Calculations on La$_3$GaO (Pm$\bar{3}$m) with DFT-HSE06 yield a density of states within about 0.2 eV of the Fermi energy of 0.391 states/eV per atom, a G$_{Hill}$ of 42.27 GPa, an E$_{VRH}$ of 106.2 GPa, an elastic stiffness coefficient c$_{11}$ of 139.1 GPa, an elastic stiffness coefficient c$_{12}$ of 39.46 GPa and an elastic stiffness coefficient c$_{44}$ of 37.89 GPa.